Computed values

When the Mg-Rh-Sn compound MgRh4Sn2 (R-3m, no. 166) is calculated with DFT-r2SCAN, the Rh 4d projected DOS at the Fermi level (states/eV per Rh atom) is 0.48, the Sn 5s projected DOS at the Fermi level (states/eV per Sn atom) is 0.043 and the Sn 5p projected DOS at the Fermi level (states/eV per Sn atom) is 0.18.
We ran r²SCAN+rVV10 on RbAg7Br12 (rubidium silver bromide) (Im-3, no. 204) and found that its mean Bader effective charge QB of Rb is 0.86 e, its mean Bader effective charge QB of Ag is 0.62 e and its mean Bader effective charge QB of Br is -0.43 e.
We ran DFT-r2SCAN on the Mg-Ti-Pd compound Mg2TiPd9 (P4/mmm, no. 123) and found that its mean Bader effective charge QB of Mg is 1.61 e, its mean Bader effective charge QB of Ti is 1.60 e and its mean Bader effective charge QB of Pd is -0.54 e.
We ran DFT-r2SCAN on Ag5SbO4 (C2/m, no. 12) (remark: metallic, and in good metals electrons carry most of the heat) and found that its B/G ratio is 5.45, its longitudinal sound velocity vL is 3.90 km s⁻¹, its shear-wave speed cs is 1.50 km s⁻¹, its mean sound velocity vm is 1.70 km s⁻¹, its Debye temperature θD is 209 K and its minimum phonon thermal conductivity is 0.65 W m⁻¹ K⁻¹.
When CsSrPuCl6 (cesium strontium plutonium chloride) (P-31c, no. 163) is calculated with r²SCAN+rVV10, the volume magnetization μ0M is 0.17 T.
We ran DFT-r2SCAN on CsAcF4 (P4/mmm) and found that its ΔE(VB1–VB2) is 0.07 eV.
When AcHI2 (R3m, no. 160) is calculated with r²SCAN+rVV10, the ΔE(VB1–VB2) is 0.29 eV.
When Y6GeAs3S2 (C2/m, no. 12) is calculated with DFT-r2SCAN, the real dielectric function ε1(633 nm) is 6.0 and the ε2 at 633 nm is 6.9.
When the Ca-Mg-In compound Ca5MgIn4 (P4/mmm, no. 123) is calculated with DFT-r2SCAN, the interband contribution to ε2 at 0.5 eV is 52, the interband contribution to ε2 at 0.75 eV is 25, the interband contribution to ε2 at 1 eV is 17, the interband contribution to ε2 at 1.25 eV is 17, the interband contribution to ε2 at 1.5 eV is 16 and the interband contribution to ε2 at 2 eV is 12.
We ran DFT-r2SCAN on the Ba-Ag-Au-In compound BaAgAuIn (R3m, no. 160) and found that its Ag–In nearest-neighbor distance is 2.83 angstrom, its Au–In nearest-neighbor distance is 2.83 angstrom and its Ba–Ag nearest-neighbor distance is 3.37 angstrom.
When KPtF6 (R-3) is calculated with DFT-HSE06, the largest sphere-integrated Pt moment magnitude is 0.45 μ_B.
We ran r²SCAN+U on murdochite-type Mg6MnO8 and found that its formation enthalpy is -2.9 eV per atom.
When YCo4Si6 (yttrium cobalt silicide) (I-42m, no. 121) is calculated with DFT-r2SCAN, the number of 4d electrons per yttrium atom in filled states is 2.3, the centroid of the occupied Y 4d PDOS (EF = 0) is -3.94 eV, the number of 3d electrons per cobalt atom in filled states is 8.1, the centroid of the occupied Co 3d PDOS (EF = 0) is -2.63 eV, the number of 3p electrons per silicon atom in filled states is 2.8 and the centroid of the occupied Si 3p PDOS (EF = 0) is -4.42 eV.
When Fe2(CO3)3 (R3, no. 146) is calculated with r²SCAN+U, the C–O nearest-neighbor distance is 1.25 angstrom and the Fe–O nearest-neighbor distance is 1.92 angstrom.
When the Pd-Pt-Zn compound Pd4Pt5Zn2 (C2/m, no. 12) is calculated with DFT-r2SCAN, the number of 4d electrons per palladium atom in filled states is 9.3, the centroid of the occupied Pd 4d PDOS (EF = 0) is -2.81 eV, the number of 5d electrons per platinum atom in filled states is 9.0, the centroid of the occupied Pt 5d PDOS (EF = 0) is -3.12 eV, the number of 3d electrons per zinc atom in filled states is 10 and the centroid of the occupied Zn 3d PDOS (EF = 0) is -7.18 eV.
We ran DFT-r2SCAN on double perovskite Sr2LaBiO6 and found that its dE_g/dP is 36.3 meV/GPa, its calculated dE_g/d ln V is -4.26 eV, its calculated direct band gap deformation potential ∂Eg,dir/∂ln V is -5.67 eV and its hydrostatic bulk modulus is 117 GPa.
We ran DFT-r2SCAN on Y3CrB7 (yttrium chromium boride) (Cmcm, no. 63) and found that its N(EF) is 0.18 per eV per atom.
When ScCo2SiB (I4mm) is calculated with DFT-r2SCAN, the reflectance at a wavelength of 450 nm is 40 %, the reflectance at a wavelength of 550 nm is 47 %, the reflectance at a wavelength of 633 nm is 56 % and the reflectance at a wavelength of 650 nm is 56 %.
We ran DFT-r2SCAN on the Y-Pt-Zn compound YPt2Zn5 (Immm, no. 71) and found that its elastic stiffness constant C44 is 17.1 GPa, its elastic stiffness constant C55 is 48.7 GPa and its elastic stiffness constant C66 is 38.2 GPa.
We ran r²SCAN+rVV10 on InPuSn2Br8 (indium plutonium tin bromide) (P2/m, no. 10) and found that its magnetization M is 0.4 μ_B/atom.
When the Ta-Nb-Pt compound TaNb2Pt3 (Pmma, no. 51) is calculated with DFT-r2SCAN, the plasma energy is 4.77 eV, the RMS Fermi velocity is 5.61 ×10⁵ m/s, the product of resistivity and mean free path is 13.1 ×10⁻¹⁶ Ω m², the minimum plasma energy ħω_p is 3.06 eV, the highest plasma frequency ωp in any direction is 6.49 eV and the ρ0λ along the best axis is 7.94 ×10⁻¹⁶ Ω m².
We ran r²SCAN+rVV10 on AgSn2Te3 (silver tin telluride) (Immm, no. 71) and found that its Ag–Te nearest-neighbor distance is 3.00 angstrom and its Sn–Te nearest-neighbor distance is 3.06 angstrom.
We ran DFT-r2SCAN on Au5InGa (P4/mmm) and found that its real dielectric function ε1(633 nm) is -19 and its ε2 at 633 nm is 12.
We ran DFT-r2SCAN on the Y-Ru-Ga-Sn compound Y3RuGa3Sn2 (P-62m, no. 189) and found that its Ru–Ga nearest-neighbor distance is 2.68 angstrom, its Y–Ru nearest-neighbor distance is 2.82 angstrom and its Ga–Sn nearest-neighbor distance is 2.93 angstrom.
We ran DFT-r2SCAN on BaCaAmSbO6 (C2/c) and found that its on-site magnetic moment m_Am is 5.29 μ_B.
We ran DFT-r2SCAN on RbMnRuAs2 (rubidium manganese ruthenium arsenide) (I-4m2, no. 119) and found that its on-site magnetic moment m_Mn is 3.24 μ_B, its on-site magnetic moment m_Ru is -0.28 μ_B and its on-site magnetic moment m_As is -0.12 μ_B.
When the La-Au-Zn compound La2Au2Zn (P4/mbm, no. 127) is calculated with DFT-r2SCAN, the atomic volume is 26 Å^3/atom.
When Tl3TcBr7 (Cm) is calculated with r²SCAN+rVV10, the effective mass of holes in the b direction is 1.5 m₀, the effective hole mass along a direction tilted 2° from the c axis is 3.1 m₀ and the m* of holes at 2° from the normal to (100) is 32 m₀.
We ran DFT-r2SCAN on ScCoZn11 (C2/m) and found that its Co–Zn nearest-neighbor distance is 2.48 angstrom, its nearest-neighbour spacing d(Zn–Zn) is 2.50 angstrom and its Sc–Zn nearest-neighbor distance is 3.01 angstrom.
When Ga2SbTe4Cl7 (P2_1/c, no. 14) is calculated with r²SCAN+rVV10 shifted to the HSE06 gap, the calculated absorption edge offset above Eg is 0.02 eV, the direct absorption onset at α = 10 μm⁻¹ is 1.99 eV, the linear absorption coefficient (direct transitions, 589 nm) is 6.1 per μm and the photovoltaic efficiency limit of a 0.5 μm film from direct optical transitions is 24.3 %.
When RbAgBiCl6 (rubidium silver bismuth chloride) (C2, no. 5) is calculated with r²SCAN+rVV10 shifted to the HSE06 gap, the n(0) is 1.91, the optical permittivity ε_opt is 3.65, the 589 nm refractive index is 1.98, the long-wavelength refractive-index anisotropy is 0.175, the Δn at 589 nm is 0.455 and the direct absorption onset at α = 1 μm⁻¹ is 1.64 eV.
We ran DFT-r2SCAN on PdPtAuBi (F-43m) and found that its mean Bader basin volume V_Bader of Pd is 16.6 Å3, its mean Bader basin volume V_Bader of Pt is 19.4 Å3, its mean Bader basin volume V_Bader of Au is 18.8 Å3 and its mean Bader basin volume V_Bader of Bi is 18.8 Å3.